Calculated properties

Crystal & System & Method & Remark & Work function [eV] \\
\hline
C & two-dimensional (2D) nanosheet, bilayer, 0° twist, C atop C & LDA & doubtful & 4.5 \\
NbS2 & sheet, two layers, parallel, S over Nb & LDA & - & 6.3 \\
ZrTe2 & sheet & PBE & - & 4.7 \\
CrSe$_{2}$ & two-dimensional (2D) nanosheet, bilayer, parallel stacking, Se over Cr & rVV10 & - & 5.7 \\
TiTe$_{2}$ & two-dimensional (2D) nanosheet & LDA & - & 5.0 \\
NbSSe & two-dimensional (2D) nanosheet, double layer, interlayer rotation 180°, Se at the S top site & r²SCAN & doubtful & 6.0 \\
TiSe$_{2}$ & two-dimensional (2D) nanosheet, bilayer, 180° twist, Se above subsurface Se & r²SCAN & doubtful & 5.4 \\
HfSeTe & sheet, two layers, turned 180°, Te over Hf & PBE & doubtful & 4.9 \\
HgGeSe$_{2}$ & two-dimensional (2D) nanosheet, double layer, interlayer rotation 180°, Se at the Hg top site & rev-vdW-DF2 & doubtful & 5.7 \\
GeSSe & two-dimensional (2D) nanosheet, 180°-twisted bilayer, S-on-S stacking & LDA & doubtful & 5.7 \\
GeSb$_{2}$S$_{4}$ & two-dimensional (2D) nanosheet, bilayer, 0° twist, S atop S & LDA & doubtful & 5.0 \\
TaSe2 & sheet, two layers, turned 180°, Se over Ta & PBE & - & 5.4 \\
TiS2 & sheet & PBE+D3(BJ) & - & 5.7 \\
GaIn$_{2}$Se$_{4}$ & two-dimensional (2D) nanosheet, 180°-twisted bilayer, Se-on-Se stacking & r2SCAN+D3(BJ) & doubtful & 4.1 \\
HfTe2 & sheet, two layers, turned 180°, Te over Hf & PBE+D3(BJ) & - & 4.8 \\
GeBi$_{2}$SeTe$_{3}$ & two-dimensional (2D) nanosheet, 180°-twisted bilayer with Se directly above non-interfacial Te & r2SCAN+rVV10 & doubtful & 4.1 \\
InPN$_{2}$ & two-dimensional (2D) nanosheet, bilayer, parallel stacking, N over In & PBE+D3(BJ) & doubtful & 4.2 \\
Ta$_{2}$SiS$_{2}$ & two-dimensional (2D) nanosheet, bilayer, parallel stacking, S over Si & PBE+D3(BJ) & - & 5.1 \\
CoTe2 & sheet, two layers, parallel, Te over Te & MS2 & - & 5.2 \\
TaS$_{2}$ & two-dimensional (2D) nanosheet, 180°-twisted bilayer, S-on-S stacking & r²SCAN & - & 6.1 \\
GeBiSbSe$_{4}$ & two-dimensional (2D) nanosheet, bilayer, 180° twist, Se above subsurface Se & LDA & doubtful & 4.9 \\
GeSb$_{2}$Se$_{4}$ & two-dimensional (2D) nanosheet, double layer, interlayer rotation 180°, Se at the Sb top site & rev-vdW-DF2 & doubtful & 4.7 \\
GeBiSbTe4 & sheet, two layers, parallel, Te over Te & LDA & doubtful & 5.4 \\